Computed values

- WSeTe, two-dimensional structure, +1.2% biaxial strain in its plane: r²SCAN+rVV10 CBM depth below vacuum 3.77 eV
- LuYAl2O6 [R32]: PBE calculated density 6.685 g/cc, average nearest-neighbour interatomic distance 1.969 angstrom, lattice parameter a 5.293 angstrom, unit-cell edge length c 12.71 angstrom, mean distance d_avg of the 3 nearest atoms from the Lu site 2.209 angstrom
- TaVO5 [Pmc2_1]: r²SCANh calculated VBM–CBM gap 2.70 eV
- KLuS2 [R-3m], at 1 GPa: PBEsol conduction-band effective mass 0.46 m_0
- Ge3Si [R3m]: WC calculated VBM–CBM gap 0.29 eV
- AuGa3 [Amm2], +4.5% biaxial strain in the (001) plane: PET-OMat-S (machine-learned potential) cell volume per atom 19.6 Å³ per atom
- tetragonal FeSi2: PBE elastic tensor component C13 98.25 GPa, elastic tensor component C33 454.6 GPa, elastic tensor component C44 115.2 GPa, ν_VRH 0.224, polycrystalline longitudinal sound velocity 8.384 km/s, polycrystalline transverse sound velocity 5.001 km/s
- Hf3NbO8 [Pmm2], -2.25% uniaxial strain along [001]: optB88-vdW calculated VBM–CBM gap 0.00 eV
- thortveitite-type Mn2P2O7 [C2/m], -1% biaxial strain in the (100) plane: PBE magnetic moment per atom 0.91 μB/atom
- BiAs [P63/mmc]: PBE formation energy per atom 0.07 eV per atom
- Mg2SnSiN4 [I-4], -0.8% uniaxial strain along [001]: LDA conduction-band effective mass 0.26 m_0
- Pd2TeSe3 [P2_1]: PBEsol lattice parameter a 6.257 angstrom, b 6.250 angstrom, unit-cell edge length c 6.265 angstrom, calculated density 7.826 g/cc, average nearest-neighbour interatomic distance 2.566 angstrom, cell angle beta (conventional cell) 90.99 degrees
- GeBiInSe4 [I-4m2]: PBEsol Fermi-level density of states 0.235 states/eV per atom
- Bi2Se [P-3m1]: PBE+D3 near-Fermi-level density of states (DOS, window half-width ≈ 0.4 eV) 0.450 states/eV per atom
- NbMoNi4Al2 [P4/mmm]: LAK calculated VBM–CBM gap 0.00 eV
- CsTiOSe [Pmm2]: vdW-DF2 near-Fermi-level density of states (DOS, window half-width ≈ 0.2 eV) 0.411 states/eV per atom, average Fermi velocity 1.647 10⁵ m/s, spin polarisation of the electronic states near the Fermi level 82.26 %, max. atomic spin moment m_s 0.904 Bohr magnetons
- PtNi2TeO6 [R3], -0.8% uniaxial strain along [11-20]: PBE max. atomic spin moment m_s 1.545 Bohr magnetons, E(ε) − E(0) 0.296 meV per atom, σ_uniaxial (tensile > 0) -0.933 GPa
- InGaN2 [P-4m2], -2% biaxial strain in the (001) plane: PBE (remark: without LO-TO splitting) highest-frequency Γ mode without LO–TO splitting 614 cm-1
- GaAlN2 [Cm]: PBEsol (remark: doubtful: it includes the strain energy of another functional's geometry) formation energy per atom -1.07 eV per atom
- TiNbCoAl5 [P4/mmm]: PBE near-Fermi-level density of states (DOS, window half-width ≈ 0.2 eV) 0.677 states/eV per atom, modulus of rigidity (Hill average) 76.77 GPa, Young's modulus E in the Hill approximation 191.6 GPa, elastic tensor component C11 195.3 GPa, elastic tensor component C12 125.5 GPa, elastic tensor component C13 69.61 GPa
- ScTlS2 [P6_3/mmc], +2% biaxial strain in the (10-10) plane: r²SCAN E(ε) − E(0) 6.395 meV per atom, half-trace of the in-plane stress tensor (compression negative) 2.147 GPa
- epsilon-Ag3Sn [Pmmn], +0.8% biaxial strain in the (001) plane: PBEsol calculated VBM–CBM gap 0.00 eV [expt.: unstrained Ag3Sn (Pmmn): band gap 0 eV (a metal, no gap)]
- EuMnGaAl2 [Pnma]: PBE+U magnetic moment per atom 0.94 μB/atom
- NbTi3Si2Ge2 [Pmm2]: PET-OMAD-S (machine-learned potential) lowest optical phonon frequency at Γ (imaginary shown as negative) 88.78 cm-1